First-principles data

1. unsupported 6-cation-layer Hf0.5Zr0.5O2 (010) slab cleaved from the centrosymmetric orthorhombic Pbcn phase, orientation given in the axes of a 4.9 × 5.7 × 5.2 Å cell, Hf planes alternating with Zr planes, 1 H2O per surface, in-plane cell area 26 Å²: LDA on r²SCAN+rVV10 geometries (remark: the same calculation in r2SCAN+rVV10 missed its lab check; it may have no barrier to the lower form; only metastable) surface energy (mean of both faces, relative to the crystal and free H2O at 0 K) 0.45 J/m2